Calculated properties

Rh on Al's site in alpha-Al2O3 (R-3c) (charge -1, spin 1/2, about C1 symmetry, nucleus: Rh with 6 O at 2.03 to 2.21 Å, part of the defect and with the most spin) was studied in HSE06 hybrid DFT (remark: transition-metal guests' couplings missed their lab check; the orbital term is left out, and may be large), where its ¹⁰³Rh isotropic hyperfine coupling constant A_iso equals 50.9 MHz and its anisotropic ¹⁰³Rh hyperfine constant b (A∥ = a + 2b) equals -27.2 MHz.
A rhodium interstitial defect in m-hafnium oxide (charge 0, spin 1/2, about C1 symmetry, nucleus: Rh with 5 O at 2.11 to 2.44 Å and 2 Hf at 2.46 to 2.52 Å, part of the defect and with the most spin) was studied in DD-PBE0 on HSE06 geometries (remark: transition-metal guests' couplings missed their lab check; this charge is never the stable one; the orbital term is left out, and may be large), where its ¹⁰³Rh isotropic hyperfine coupling constant A_iso equals 107 MHz and its anisotropic ¹⁰³Rh hyperfine constant b (A∥ = a + 2b) equals 24.5 MHz.